Relaxed structures from a DFT study of interstitial H at the P core of the 30° Shockley partial in GaP (F-43m)

They can include metastable forms and reference structures, such as a clean host or a free molecule. Learned potentials proposed many of the starting structures, and made any amorphous part.

The defect in the dipole's cell (Ga288HP288, charge +1), relaxed in r2SCAN:
577
Lattice="20.6184 -18.908 0.9328 19.5518 18.908 -0.8187 0 0 15.4207" pbc="T T T"
P 12.013 9.033 -0.343
Ga 27.623 9.83 -0.275
P 16.533 5.892 -0.177
Ga 25.432 6.685 -0.182
P 18.738 9.032 -0.159
P 25.411 9.035 -0.195
Ga 14.255 9.815 -0.23
P 14.279 12.187 -0.21
P 21.071 2.742 -0.06
Ga 16.598 3.533 -0.112
Ga 23.278 3.535 -0.075
P 23.222 5.891 -0.137
Ga 18.761 6.673 -0.142
Ga 20.964 9.816 -0.149
P 20.967 12.175 -0.121
Ga 16.523 12.964 -0.136
Ga 23.19 12.962 -0.144
P 16.578 15.329 -0.061
P 23.209 15.319 -0.076
Ga 18.821 16.13 -0.029
P 12.483 -0.452 0.117
Ga 14.637 0.389 0.05
Ga 21.197 0.386 0.055
Ga 12.502 -2.817 0.272
Ga 25.814 -2.763 0.256
P 28.164 -6.683 0.398
P 30.425 -3.473 0.422
Ga 10.323 -6.064 0.456
Ga 30.404 -5.868 0.494
P 10.353 -3.752 0.459
P 8.073 -6.74 0.572
Ga 5.867 -2.792 0.689
Ga 32.693 -2.712 0.812
P 5.9 -0.416 0.826
Ga 3.751 0.42 0.925
P 39.592 -0.407 1.045
Ga 37.4 0.403 1.093
P 32.844 -0.353 1.184
P 4.056 2.77 1.15
Ga 6.334 3.53 1.221
P 6.383 5.897 1.318
Ga 33.163 3.622 1.441
P 33.204 5.962 1.482
Ga 8.639 6.65 1.494
P 9.214 -0.61 1.603
P 10.986 2.691 1.61
P 30.952 2.895 1.625
Ga 28.746 6.753 1.63
P 28.743 9.088 1.64
Ga 10.892 9.842 1.56
Ga 13.215 3.519 1.727
P 13.162 5.884 1.655
P 26.554 5.912 1.738
Ga 15.398 6.671 1.735
P 15.385 9.035 1.71
Ga 24.299 9.82 1.742
P 17.73 2.746 1.841
Ga 26.594 3.557 1.81
P 19.885 5.89 1.795
Ga 22.105 6.676 1.791
P 22.08 9.033 1.775
Ga 17.62 9.817 1.765
P 17.635 12.18 1.793
P 24.296 12.174 1.767
Ga 19.867 12.968 1.816
P 28.882 -0.397 1.938
P 24.398 2.749 1.859
Ga 19.947 3.532 1.857
P 19.911 15.329 1.888
Ga 22.141 16.131 1.878
P 15.68 -0.402 2.023
P 22.316 -0.406 1.998
Ga 11.313 0.363 1.961
Ga 17.881 0.391 1.991
Ga 24.513 0.392 1.98
P 18.001 -16.14 2.108
Ga 20.23 -15.34 2.081
P 20.234 -3.545 2.117
Ga 15.787 -2.76 2.131
Ga 22.453 -2.764 2.124
P 20.293 -12.981 2.16
Ga 15.87 -12.171 2.22
Ga 22.527 -12.197 2.175
P 15.871 -9.821 2.247
P 22.548 -9.835 2.203
Ga 24.784 -9.058 2.25
Ga 18.093 -9.04 2.204
P 18.07 -6.685 2.192
P 24.775 -6.694 2.227
Ga 20.292 -5.903 2.178
P 13.587 -3.567 2.214
P 26.968 -3.546 2.216
Ga 30.932 0.635 2.237
Ga 13.621 -5.921 2.259
Ga 27.01 -5.912 2.298
Ga 9.2 -2.895 2.308
Ga 29.193 -2.727 2.265
P 29.277 -9.873 2.391
Ga 11.424 -9.071 2.373
P 11.416 -6.733 2.399
P 31.532 -6.68 2.45
Ga 6.962 -5.955 2.515
Ga 33.783 -5.923 2.641
P 6.976 -3.607 2.564
Ga 7.205 0.376 2.639
P 33.837 -3.554 2.716
Ga 36.103 -2.782 2.811
P 2.703 -0.408 2.845
Ga 0.517 0.405 2.892
P 36.324 -0.42 3.009
Ga 34.143 0.374 3.082
P 7.503 2.701 3.133
P 34.25 2.758 3.311
P 9.773 5.834 3.448
Ga 32.097 6.745 3.427
Ga 9.788 3.443 3.47
P 29.86 6.032 3.548
P 12.016 9.035 3.511
Ga 29.878 3.714 3.561
Ga 12.012 6.653 3.558
Ga 14.258 9.816 3.626
Ga 27.629 9.853 3.585
P 14.281 12.187 3.645
P 14.359 2.741 3.696
P 27.728 2.764 3.718
Ga 16.588 3.529 3.747
P 16.53 5.89 3.68
P 23.227 5.895 3.719
Ga 18.759 6.674 3.715
Ga 25.438 6.696 3.67
P 18.74 9.035 3.697
P 25.416 9.049 3.661
Ga 20.968 9.822 3.706
P 20.979 12.183 3.734
Ga 16.524 12.964 3.724
Ga 23.206 12.975 3.711
P 21.074 2.745 3.799
Ga 23.281 3.538 3.779
P 16.58 15.327 3.803
P 23.251 15.336 3.774
Ga 18.823 16.128 3.833
P 19.003 -0.4 3.928
P 25.613 -0.407 3.933
Ga 14.503 0.388 3.913
Ga 21.207 0.389 3.917
Ga 27.798 0.385 3.877
P 21.328 -16.138 3.998
Ga 23.573 -15.343 4.017
Ga 19.112 -2.757 4.035
P 12.288 -0.418 3.969
Ga 16.908 -15.338 4.053
P 16.966 -12.978 4.127
P 23.64 -12.982 4.101
Ga 19.191 -12.19 4.097
P 19.202 -9.83 4.128
Ga 21.431 -9.048 4.128
P 21.413 -6.689 4.113
Ga 16.954 -5.9 4.12
Ga 23.642 -5.911 4.139
P 23.588 -3.551 4.072
P 16.9 -3.544 4.065
Ga 12.441 -2.772 4.12
Ga 25.812 -2.761 4.109
Ga 25.886 -12.208 4.168
P 25.915 -9.838 4.188
Ga 14.761 -9.037 4.185
P 14.738 -6.688 4.18
P 28.171 -6.676 4.247
P 12.546 -9.826 4.277
Ga 28.159 -9.06 4.293
Ga 10.273 -5.899 4.309
Ga 30.409 -5.851 4.339
P 10.235 -3.535 4.308
P 30.439 -3.454 4.25
P 8.067 -6.709 4.431
Ga 5.931 -2.778 4.537
Ga 32.73 -2.748 4.646
P 6.131 -0.414 4.618
Ga 3.912 0.394 4.734
Ga 31.011 0.631 4.735
P 39.591 -0.411 4.92
P 33.059 -0.416 5.022
Ga 37.405 0.403 4.967
P 4.083 2.757 4.994
Ga 6.352 3.518 5.061
P 6.393 5.891 5.159
Ga 33.194 3.63 5.255
P 33.216 5.969 5.325
Ga 8.645 6.649 5.344
P 30.999 2.878 5.426
Ga 10.893 9.844 5.413
P 10.96 2.69 5.469
P 13.157 5.878 5.514
Ga 28.748 6.76 5.492
P 28.743 9.096 5.502
Ga 13.194 3.507 5.589
Ga 26.6 3.559 5.625
P 26.556 5.916 5.591
Ga 15.393 6.668 5.592
Ga 22.104 6.677 5.644
P 15.384 9.034 5.566
P 22.079 9.034 5.631
Ga 17.62 9.816 5.621
Ga 24.298 9.824 5.598
P 17.639 12.18 5.649
P 24.298 12.177 5.628
P 17.725 2.747 5.697
P 24.404 2.75 5.713
Ga 19.943 3.532 5.712
P 19.884 5.89 5.651
Ga 19.873 12.971 5.67
P 19.927 15.333 5.742
Ga 22.162 16.137 5.725
P 15.655 -0.4 5.847
P 29.083 -0.341 5.775
Ga 17.861 0.39 5.828
Ga 24.521 0.394 5.847
Ga 20.234 -15.34 5.937
P 22.322 -0.404 5.866
Ga 11.113 0.349 5.876
P 18.005 -16.139 5.96
P 20.297 -12.98 6.015
Ga 22.531 -12.192 6.029
P 18.07 -6.68 6.049
Ga 20.293 -5.9 6.034
P 13.558 -3.551 6.05
P 20.236 -3.543 5.976
Ga 15.765 -2.756 5.977
Ga 22.456 -2.761 5.981
Ga 15.879 -12.165 6.068
P 15.875 -9.815 6.102
P 22.553 -9.83 6.058
Ga 24.791 -9.051 6.103
Ga 18.096 -9.035 6.059
P 24.787 -6.684 6.079
Ga 13.61 -5.904 6.105
Ga 27.024 -5.898 6.147
P 26.997 -3.526 6.062
Ga 29.228 -2.691 6.095
P 29.28 -9.874 6.243
Ga 11.415 -9.043 6.203
P 11.397 -6.698 6.213
P 31.531 -6.677 6.3
Ga 9.164 -2.77 6.31
Ga 6.961 -5.941 6.384
P 6.973 -3.6 6.447
Ga 33.785 -5.934 6.5
P 33.84 -3.566 6.577
Ga 7.198 0.383 6.612
Ga 36.102 -2.78 6.673
P 2.768 -0.401 6.658
Ga 0.565 0.402 6.726
P 9.251 -0.545 6.872
P 36.31 -0.414 6.89
Ga 34.142 0.435 6.93
P 7.464 2.73 7.004
P 34.26 2.79 7.156
Ga 9.753 3.443 7.318
P 9.767 5.836 7.307
Ga 32.099 6.752 7.262
Ga 29.88 3.639 7.35
P 29.881 5.977 7.389
Ga 12.007 6.653 7.412
P 12.015 9.036 7.366
Ga 27.623 9.846 7.444
P 16.529 5.892 7.535
Ga 25.434 6.689 7.521
P 25.412 9.041 7.516
Ga 14.258 9.813 7.483
P 14.284 12.185 7.504
P 14.362 2.731 7.552
P 27.719 2.786 7.564
Ga 16.583 3.531 7.602
Ga 23.279 3.538 7.629
P 23.223 5.893 7.574
Ga 18.758 6.674 7.57
P 18.739 9.034 7.553
Ga 20.966 9.821 7.561
P 20.974 12.181 7.591
Ga 16.527 12.964 7.579
Ga 23.199 12.973 7.568
P 23.235 15.332 7.638
Ga 27.893 0.439 7.66
P 21.071 2.744 7.652
P 16.587 15.33 7.659
Ga 18.835 16.13 7.686
P 21.34 -16.14 7.848
P 12.381 -0.425 7.8
P 18.979 -0.399 7.779
P 25.699 -0.397 7.772
Ga 14.559 0.375 7.78
Ga 21.189 0.387 7.77
Ga 16.929 -15.329 7.907
Ga 23.586 -15.35 7.862
P 23.646 -12.986 7.95
P 16.886 -3.539 7.913
P 23.607 -3.542 7.924
Ga 19.101 -2.755 7.887
P 16.972 -12.972 7.98
Ga 19.198 -12.186 7.951
Ga 25.892 -12.214 8.013
P 19.209 -9.827 7.981
P 25.916 -9.842 8.039
Ga 14.754 -9.032 8.035
Ga 21.437 -9.044 7.982
P 14.726 -6.68 8.029
P 21.422 -6.684 7.966
Ga 16.944 -5.896 7.972
Ga 23.653 -5.905 7.991
Ga 12.449 -2.777 7.989
Ga 25.837 -2.757 7.954
P 12.532 -9.811 8.118
Ga 28.16 -9.066 8.147
P 28.168 -6.681 8.102
P 30.423 -3.468 8.103
Ga 10.303 -5.978 8.184
Ga 30.406 -5.868 8.194
P 10.282 -3.659 8.176
P 8.071 -6.724 8.29
Ga 5.902 -2.766 8.397
Ga 32.695 -2.783 8.489
P 6.002 -0.395 8.515
Ga 3.829 0.405 8.63
P 32.961 -0.408 8.808
P 39.622 -0.408 8.767
Ga 37.426 0.404 8.82
P 4.064 2.766 8.86
Ga 6.331 3.541 8.915
P 6.384 5.905 9.023
Ga 33.221 3.644 9.105
Ga 30.98 0.641 9.215
P 33.212 5.976 9.169
Ga 8.641 6.647 9.201
P 10.959 2.688 9.317
P 30.993 2.922 9.302
Ga 28.759 6.731 9.333
Ga 10.892 9.839 9.269
Ga 13.195 3.508 9.437
P 13.154 5.877 9.367
P 26.558 5.914 9.444
Ga 15.391 6.666 9.447
P 15.382 9.033 9.424
P 28.748 9.073 9.351
Ga 26.592 3.564 9.485
P 19.881 5.888 9.505
Ga 22.1 6.675 9.499
P 22.076 9.03 9.486
Ga 17.618 9.815 9.477
Ga 24.294 9.816 9.452
P 17.636 12.18 9.507
P 24.29 12.167 9.482
Ga 19.869 12.969 9.527
P 17.722 2.744 9.551
P 24.403 2.748 9.563
Ga 19.94 3.531 9.565
P 19.92 15.331 9.604
Ga 22.152 16.134 9.588
P 15.659 -0.403 9.733
P 22.344 -0.403 9.701
P 28.994 -0.388 9.691
Ga 11.238 0.359 9.688
Ga 17.862 0.389 9.698
Ga 24.552 0.394 9.677
P 18.012 -16.138 9.818
Ga 20.244 -15.341 9.79
P 20.241 -3.541 9.821
Ga 15.769 -2.759 9.841
Ga 22.463 -2.76 9.829
P 20.3 -12.981 9.869
Ga 15.884 -12.164 9.919
Ga 22.536 -12.197 9.881
P 15.874 -9.816 9.949
P 22.554 -9.833 9.912
Ga 18.097 -9.035 9.91
P 18.073 -6.68 9.896
P 24.785 -6.687 9.935
Ga 20.296 -5.899 9.884
P 13.563 -3.556 9.918
P 26.993 -3.534 9.923
Ga 24.791 -9.055 9.957
Ga 13.611 -5.91 9.969
Ga 27.023 -5.908 10.005
Ga 29.236 -2.755 9.979
P 29.278 -9.875 10.102
Ga 11.421 -9.063 10.074
P 11.406 -6.722 10.104
Ga 9.182 -2.922 10.123
P 31.529 -6.681 10.158
Ga 6.952 -5.962 10.233
P 6.958 -3.62 10.292
Ga 33.78 -5.932 10.354
P 33.825 -3.556 10.429
P 9.206 -0.592 10.363
Ga 36.091 -2.783 10.521
Ga 7.101 0.409 10.454
P 2.736 -0.404 10.555
Ga 0.54 0.402 10.609
P 36.262 -0.409 10.718
Ga 34.092 0.454 10.778
P 7.458 2.732 10.856
P 34.249 2.802 11.018
Ga 32.108 6.728 11.125
Ga 9.758 3.427 11.175
P 9.766 5.823 11.165
P 12.012 9.03 11.223
Ga 29.847 3.651 11.259
P 29.879 5.979 11.251
Ga 12.006 6.645 11.268
Ga 14.253 9.815 11.339
Ga 27.63 9.835 11.293
P 14.354 2.73 11.406
P 27.697 2.784 11.43
P 16.526 5.886 11.391
P 23.225 5.893 11.426
Ga 18.756 6.67 11.425
Ga 25.435 6.69 11.377
P 18.737 9.031 11.408
P 25.414 9.041 11.369
Ga 20.964 9.818 11.417
P 14.274 12.19 11.361
P 20.974 12.178 11.446
Ga 16.518 12.965 11.433
Ga 23.199 12.968 11.424
P 21.074 2.743 11.502
Ga 16.583 3.525 11.458
Ga 23.279 3.538 11.482
P 16.568 15.333 11.514
P 23.241 15.33 11.494
Ga 18.813 16.129 11.539
P 19.011 -0.403 11.621
P 25.663 -0.407 11.637
Ga 14.52 0.377 11.649
Ga 21.212 0.388 11.61
Ga 27.837 0.444 11.592
P 21.332 -16.139 11.712
Ga 23.576 -15.345 11.725
Ga 19.115 -2.759 11.738
P 12.311 -0.419 11.727
Ga 16.93 -15.328 11.762
P 16.967 -12.971 11.835
P 23.64 -12.983 11.812
Ga 19.196 -12.187 11.804
P 19.204 -9.827 11.834
Ga 21.434 -9.046 11.836
P 21.418 -6.685 11.82
Ga 16.956 -5.904 11.825
Ga 23.649 -5.91 11.847
P 16.904 -3.549 11.763
P 23.6 -3.546 11.779
Ga 25.83 -2.767 11.818
H 9.421 -0.569 11.773
Ga 25.885 -12.208 11.876
P 25.912 -9.839 11.899
Ga 14.763 -9.046 11.889
P 14.741 -6.696 11.879
Ga 12.452 -2.775 11.85
P 12.547 -9.845 11.971
Ga 28.157 -9.067 12.004
P 28.164 -6.683 11.961
P 30.422 -3.482 11.979
P 8.068 -6.728 12.143
Ga 10.289 -5.954 12.053
Ga 30.405 -5.881 12.057
P 10.262 -3.603 12.082
Ga 5.916 -2.789 12.257
Ga 32.693 -2.775 12.356
P 6.066 -0.417 12.406
Ga 3.865 0.4 12.494
P 39.556 -0.406 12.618
P 32.934 -0.398 12.68
Ga 37.359 0.407 12.679
P 4.068 2.763 12.716
Ga 6.33 3.539 12.779
P 6.384 5.903 12.879
Ga 33.21 3.639 12.987
P 33.208 5.972 13.041
Ga 8.64 6.647 13.055
Ga 10.892 9.839 13.126
Ga 30.958 0.643 13.167
P 10.94 2.657 13.197
P 30.98 2.925 13.186
P 13.147 5.863 13.225
Ga 28.753 6.731 13.2
P 28.748 9.069 13.203
Ga 13.19 3.49 13.297
P 26.551 5.915 13.3
Ga 15.387 6.659 13.301
P 15.378 9.027 13.276
P 22.076 9.029 13.34
Ga 17.615 9.811 13.33
Ga 24.295 9.812 13.307
P 24.289 12.164 13.338
P 17.732 2.744 13.402
P 24.39 2.747 13.418
Ga 19.948 3.531 13.418
Ga 26.577 3.567 13.363
P 19.885 5.888 13.359
Ga 22.104 6.673 13.353
P 17.632 12.176 13.357
Ga 19.865 12.965 13.379
P 19.91 15.328 13.45
Ga 22.139 16.132 13.435
Ga 17.897 0.389 13.532
Ga 24.512 0.391 13.541
Ga 20.229 -15.339 13.648
P 15.705 -0.411 13.551
P 22.317 -0.408 13.557
P 28.966 -0.396 13.565
P 17.994 -16.138 13.678
P 20.291 -12.98 13.725
Ga 22.527 -12.193 13.738
Ga 20.293 -5.904 13.742
P 20.237 -3.546 13.68
Ga 15.791 -2.768 13.686
Ga 22.456 -2.765 13.686
Ga 11.209 0.343 13.715
Ga 15.88 -12.168 13.781
P 15.872 -9.82 13.81
P 22.549 -9.831 13.768
Ga 24.787 -9.056 13.816
Ga 18.095 -9.039 13.768
P 18.071 -6.684 13.756
P 24.78 -6.689 13.792
Ga 13.628 -5.93 13.815
P 13.591 -3.576 13.754
P 26.984 -3.537 13.785
Ga 11.43 -9.097 13.913
P 11.429 -6.764 13.925
Ga 27.018 -5.911 13.866
Ga 29.227 -2.762 13.854
P 29.277 -9.876 13.957
P 31.528 -6.683 14.019
Ga 6.954 -5.971 14.09
Ga 9.169 -2.909 14.084
Ga 33.775 -5.919 14.215
P 6.951 -3.626 14.166
P 33.812 -3.542 14.3
Ga 36.079 -2.775 14.381
P 2.706 -0.404 14.38
Ga 0.518 0.405 14.432
Ga 7.074 0.399 14.399
P 36.224 -0.403 14.59
P 9.162 -0.607 14.75
Ga 34.034 0.442 14.716
P 7.457 2.731 14.718
P 34.233 2.797 14.896
Ga 9.758 3.446 15.044
P 9.764 5.835 15.02
Ga 32.095 6.734 14.998
P 29.868 5.98 15.112
Ga 12.007 6.65 15.124
Ga 29.846 3.646 15.159
P 14.375 2.734 15.259
P 27.688 2.779 15.284
Ga 27.795 0.433 15.45
P 18.992 -0.402 15.489
P 25.622 -0.406 15.48
P 21.327 -16.138 15.562
Ga 16.911 -15.332 15.626
Ga 23.572 -15.342 15.577
P 23.59 -3.55 15.635
P 16.9 -3.547 15.626
Ga 19.111 -2.759 15.597
P 16.962 -12.975 15.696
P 23.638 -12.982 15.664
Ga 19.189 -12.189 15.663
Ga 25.885 -12.213 15.733
P 19.202 -9.83 15.692
Ga 21.431 -9.049 15.694
P 14.736 -6.694 15.743
P 21.414 -6.689 15.677
Ga 16.952 -5.904 15.685
Ga 23.643 -5.912 15.705
P 12.537 -9.833 15.84
P 25.912 -9.842 15.755
Ga 14.757 -9.045 15.75
Ga 28.156 -9.066 15.86
